Simulation summary

Ba3O14P2TeZn3 (space group P321) by DFT-r2SCAN → magnitude of the Zn quadrupole coupling constant 27.3 MHz, max. NQR freq. (Zn) 8.16 MHz, phosphorus electric field gradient (Vzz) -1.08 ×10²¹ V/m², asymmetry parameter of the electric field gradient at P 0.00, tellurium electric field gradient (Vzz) -1.55 ×10²¹ V/m², asymmetry parameter of the electric field gradient at Te 0.00
F2Gd2MgNa2O12Si4 (space group P21/c) by DFT-r2SCAN → magnitude of the Gd quadrupole coupling constant 523 MHz, max. NQR freq. (Gd) 271 MHz, magnesium electric field gradient (Vzz) 0.48 ×10²¹ V/m², asymmetry parameter of the electric field gradient at Mg 0.58, magnitude of the Mg quadrupole coupling constant 2.29 MHz, max. NQR freq. (Mg) 0.651 MHz